Simulation summary

Task: estimate the RPBE on rescaled r2SCAN geometries (VASP) result for Be on Ru's site at the intrinsic stacking fault on (111) in Ru (space group Fm-3m) (relative to its site in the bulk) (remark: not checked against measurements).
Answer: site energy at 1.1 Å from the fault center (hexagonal stacking) 0.106 eV, site energy at 3.2 Å from the fault center (cubic stacking) 0.024 eV and site energy at 5.4 Å from the fault center (cubic stacking) -0.061 eV

Task: estimate the r2SCAN-D4/SMD//B3LYP-D4 result for the conversion of CH<sub>3</sub>C(O)OOH and SiH(SiH<sub>3</sub>)<sub>2</sub>(SiH<sub>2</sub>OH) to CH<sub>3</sub>COOH and SiH(SiH<sub>3</sub>)<sub>2</sub>(OSiH<sub>2</sub>OH) in an aqueous medium (undissociated species, c = 1 mol/L, pure H2O as implicit solvent only) (remark: checked against only a few measurements).
Answer: Gibbs free energy change for the reaction at 25 °C -492.4 kJ/mol

Q: What does ωB97M-V without VV10//ωB97X-D3(BJ) give for gaseous MoOClBr (name: bromochlorooxomolybdenum)?
A: The μ<sub>tot</sub> is 0.18 D.

Q: What does PBE0-D3(BJ)//ωB97X-D3(BJ) give for the gas-phase dissociation Ga(allyl)Me2 → Ga(allyl)Me + CH3 (remark: not checked against measurements)?
A: The 0 K bond dissociation energy is 3.07 eV.